Computed values

Within r2SCAN, an O atom (bonded to 1 Ga and 2 Zn; 3.68 Å from the defect) at an O vacancy (charge 0; the missing O was bonded to 2 Ga and 1 Zn; nearest metals Ga at 2.1 Å, Ga at 2.4 Å, Zn at 2.6 Å, In at 3.6 Å and In at 3.6 Å) in amorphous InGaZnO4 of low density (4.75 g/cm³) (remark: such values missed their lab check; a learned potential made the glass) is found to have a C_Q(¹⁷O) of 4.86 MHz and a quadrupolar asymmetry parameter ηQ of 0.68.